DFT results

Task: estimate the SevenNet-l3i5+D3(BJ) (machine-learned potential) result for Sn3MgO4 in #8 (remark: doubtful: it relaxed to a cell whose proportions differ from the given one's by over 8%; without LO-TO splitting).
Answer: highest-frequency Γ mode without LO–TO splitting 467 cm-1

Q: What does HSE06@PBE give for CdHgS2 in P3m1?
A: The calculated direct gap E_g,dir is 1.135 eV.